Simulation summary

We ran HSE06 hybrid DFT on Bi2S3 [R-3m] and found that its computed lowest direct bandgap is 1.28 eV. In experiments on Bi2S3 (Pnma), the smallest direct gap is 1.7 eV (electrodeposited film).

When brucite Mg(OH)2 [P-3m1] is calculated with HSE06 hybrid DFT, the computed lowest direct bandgap is 6.45 eV.

We ran HSE06 hybrid DFT on Ruddlesden-Popper Sr2HfO4 [I4/mmm] and found that its computed lowest direct bandgap is 5.44 eV.

When ZnAu2SnTeS3 [Cm] is calculated with HSE06 hybrid DFT, the computed lowest direct bandgap is 0.28 eV.